| formula | symmetry | system | functional | remark | result |
|---|---|---|---|---|---|
| Al2SbAs | P-4m2 | interstitial Si, an ordered alloy, in the growth that favours it most, with chemical potentials relative to the elements of 0 eV for Si | r2SCAN+rVV10 with HSE06 band edges | a lower state may be missing; an unsure finite-size correction; not checked against measurements | defect formation energy ΔHD,q (q = +3, EF = EV) 2.20 eV |
| ordered In0.5Al0.5P | P-4m2, no. 115 | point defect Re_Al, at the chemical-potential limit giving the lowest formation energy, Δμ(Re) = -0.13 eV, Δμ(Al) = -0.83 eV (elemental references) | r2SCAN with HSE06 band edges | not checked against measurements | defect formation energy ΔHD,q (q = +3, EF = EV) 1.76 eV; defect formation energy ΔHD,q (q = +2, EF = EV) 1.38 eV; defect formation energy ΔHD,q (q = +1, EF = EV) 1.70 eV; defect formation energy ΔHD,q (q = 0, EF = EV) 2.48 eV; defect formation energy ΔHD,q (q = -1, EF = EV) 4.30 eV; defect formation energy ΔHD,q (q = -2, EF = EV) 6.70 eV |
| wurtzite beryllium monoxide | - | point defect Ir_Be, at the chemical-potential limit giving the lowest formation energy, Δμ(Ir) = 0 eV, Δμ(Be) = -4.52 eV (elemental references) | r2SCAN with HSE06 band edges | not converged with the cell's size; not checked against measurements | defect formation energy ΔHD,q (q = +1, EF = EV) 2.75 eV; defect formation energy ΔHD,q (q = 0, EF = EV) 6.80 eV; defect formation energy ΔHD,q (q = -1, EF = EV) 12.45 eV; defect formation energy ΔHD,q (q = -2, EF = EV) 19.10 eV; formation energy for EF in the middle of the band gap 6.80 eV |
| orthorhombic diantimony triselenide | - | point defect Bi_Se, 4c site, 3 Sb neighbors, mean distance 2.87 Å, chemical potentials giving the lowest formation energy: Δμ(Bi) = -0.37 eV, Δμ(Se) = -0.48 eV (elemental references) | r2SCAN+rVV10 with HSE06 band edges | a lower state may be missing; not checked against measurements | defect formation energy ΔHD,q (q = +1, EF = EV) 0.40 eV; defect formation energy ΔHD,q (q = 0, EF = EV) 1.31 eV; formation energy for EF in the middle of the band gap 1.10 eV |
| rutile magnesium difluoride | - | point defect Bi_Mg, Δμi = 0 for all elements, relative to the elemental phases | HSE | not checked against measurements | defect formation energy ΔHD,q (q = -1, EF = EV) 16.28 eV; defect formation energy ΔHD,q (q = -2, EF = EV) 24.97 eV; defect formation energy ΔHD,q (q = -3, EF = EV) 34.04 eV |
| cubic InAl3As4 | P-43m | Br on the As site, ordered alloy, under the most favorable growth conditions for the defect, Δμ_Br = -1.62 eV and Δμ_As = -0.78 eV relative to the elemental phases | r2SCAN with HSE06 band edges | not checked against measurements | defect formation energy ΔHD,q (q = +2, EF = EV) 0.04 eV; defect formation energy ΔHD,q (q = 0, EF = EV) 3.02 eV; defect formation energy ΔHD,q (q = -1, EF = EV) 5.25 eV; defect formation energy ΔHD,q (q = -2, EF = EV) 7.67 eV; formation energy for EF in the middle of the band gap 2.19 eV |
| cubic La2O3 | Ia-3 | Ag on La's site, on the 24d site with 6 O neighbours at a mean 2.45 Å, in the growth that favours it most, with chemical potentials relative to the elements of 0 eV for Ag and -7.53 eV for La | r2SCAN with HSE06 band edges | not checked against measurements | defect formation energy ΔHD,q (q = +3, EF = EV) -0.41 eV; defect formation energy ΔHD,q (q = +1, EF = EV) 1.97 eV; defect formation energy ΔHD,q (q = 0, EF = EV) 2.69 eV; defect formation energy ΔHD,q (q = -1, EF = EV) 4.42 eV; defect formation energy ΔHD,q (q = -2, EF = EV) 6.32 eV; defect formation energy ΔHD,q (q = -3, EF = EV) 11.05 eV |
| tetragonal BaTiO3 | P4mm | Sc on Ti's site, in the growth that favours it most, with chemical potentials relative to the elements of -8.01 eV for Sc and -8.53 eV for Ti | r2SCAN with HSE06 band edges | the perfect host is probably unstable at 0 K; not checked against measurements | defect formation energy ΔHD,q (q = +1, EF = EV) 1.12 eV; defect formation energy ΔHD,q (q = -1, EF = EV) 1.48 eV; formation energy for EF in the middle of the band gap -0.18 eV |
| luzonite-type Ga0.75Al0.25As | - | point defect Co_Al, ordered alloy, at the chemical-potential limit that minimizes the defect formation energy, μ_Co = -0.17 eV and μ_Al = -0.91 eV referenced to the elements | r2SCAN with HSE06 band edges | not checked against measurements | defect formation energy ΔHD,q (q = +2, EF = EV) 2.19 eV; defect formation energy ΔHD,q (q = +1, EF = EV) 1.75 eV; defect formation energy ΔHD,q (q = -1, EF = EV) 1.78 eV; defect formation energy ΔHD,q (q = -2, EF = EV) 3.48 eV; defect formation energy ΔHD,q (q = -3, EF = EV) 6.07 eV; formation energy for EF in the middle of the band gap 0.95 eV |
| ordered Ga0.875Al0.125As | F-43m, no. 216 | point defect Mg_i, atomically ordered alloy, growth limit most favourable to defect formation, magnesium chemical potential of -0.72 eV measured from the element | r2SCAN with HSE06 band edges | a lower state may be missing; not checked against measurements | defect formation energy ΔHD,q (q = +2, EF = EV) 0.48 eV; formation energy for EF in the middle of the band gap 1.96 eV |
| α-GeSe | Pnma | Be on Ge's site, in the growth that favours it most, with chemical potentials relative to the elements of -1.44 eV for Be and 0 eV for Ge | r2SCAN+rVV10 with HSE06 band edges | the defect may not keep this charge in a larger cell; not checked against measurements | defect formation energy ΔHD,q (q = +2, EF = EV) 1.83 eV; defect formation energy ΔHD,q (q = +1, EF = EV) 1.54 eV |
| alpha-TeO2 | P41212 | interstitial Pd, in the growth that favours it most, with chemical potentials relative to the elements of -0.07 eV for Pd | r2SCAN with HSE06 band edges | a lower state may be missing; not checked against measurements | defect formation energy ΔHD,q (q = +2, EF = EV) -1.54 eV; defect formation energy ΔHD,q (q = +1, EF = EV) 0.38 eV; defect formation energy ΔHD,q (q = 0, EF = EV) 2.55 eV; formation energy for EF in the middle of the band gap 2.47 eV |
| In3AlAs4 | P-43m | Se on As's site, an ordered alloy, in the growth that favours it most, with chemical potentials relative to the elements of -1.12 eV for Se and -0.42 eV for As | r2SCAN+rVV10 with HSE06 band edges + a hydrogenic model with r2SCAN's band mass | not checked against measurements | defect formation energy ΔHD,q (q = 0, EF = EV) 0.51 eV |
| ordered Ga0.75Al0.25P | P-43m, no. 215 | point defect Mg_Al, ordered alloy, at the chemical-potential limit that minimizes the defect formation energy, μ_Mg = -1.25 eV and μ_Al = -1.31 eV referenced to the elements | r2SCAN with HSE06 band edges | not checked against measurements | defect formation energy ΔHD,q (q = -1, EF = EV) 1.70 eV; formation energy for EF in the middle of the band gap 0.56 eV |
| α-quartz germanium(IV) oxide | - | point defect P_O, Δμ_P = 0 eV, Δμ_O = 0 eV, relative to the elemental phases | r2SCAN with HSE06 band edges | not converged with the cell's size; an unsure finite-size correction; not checked against measurements | defect formation energy ΔHD,q (q = +7, EF = EV) -7.85 eV; defect formation energy ΔHD,q (q = +6, EF = EV) -6.66 eV |
| HfZrO4 | P21 | interstitial As, an ordered alloy, in the growth that favours it most, with chemical potentials relative to the elements of 0 eV for As | r2SCAN with HSE06 band edges | a lower state may be missing; not checked against measurements | defect formation energy ΔHD,q (q = +4, EF = EV) -3.56 eV; defect formation energy ΔHD,q (q = +3, EF = EV) -2.29 eV |